Computed values

| Crystal | System | Theory | Remark | Result |
|---|---|---|---|---|
| the aqueous oxidation of the Ge-Si bond of Ge(SiH3)(OH)2-SiH3 (a cluster model of SiGe) by ClO⁻ | 3 further explicit waters, etchant at 1 mol/L, multistep oxidation | ωB97M-V/C-PCM//B3LYP-D4 | this method missed its lab check | ΔG_RC relative to isolated reactants (T = 25 °C) 14.9 kJ/mol; free energy of the Si–O bond-forming transition state TS1 relative to the isolated reactants at 25 °C 28.8 kJ/mol; G_rel (intermediate, scissile bond intact, 25 °C, zero at separated reactants) 26.0 kJ/mol; Gibbs energy of the second transition state relative to the separated reactants (Ge-O forms, Ge-Si breaks and O-Cl breaks, 25 °C) 33.5 kJ/mol; Gibbs free energy of the product complex relative to the separated reactants at 25 °C -434.1 kJ/mol |
| aqueous cleavage of the Si-O bond of Si(OSiH3)2(CH3)-OSiH3 (a cluster model of a low-k organosilicate) by water (helped by H2PO4⁻) | explicit solvation by 3 further H2O, 1 mol dm⁻³ etchant, by an associative mechanism | ωB97M-V/C-PCM//B3LYP-D4 | this method missed its lab check | ΔG_RC relative to isolated reactants (T = 25 °C) 34.5 kJ/mol; free energy of the Si–O bond-forming transition state TS1 relative to the isolated reactants at 25 °C 82.0 kJ/mol; relative free energy ΔG of the adduct IM1 at 25 °C (separated reactants taken as zero) 71.4 kJ/mol; G_rel of intermediate 2 (adduct, 25 °C, reference: reactants at infinite separation) 77.0 kJ/mol; Gibbs free energy of TS3 (Si-O bond cleavage and H transfer) relative to the separated reactants at 25 °C 80.4 kJ/mol; Gibbs free energy of the product complex relative to the separated reactants at 25 °C 32.8 kJ/mol |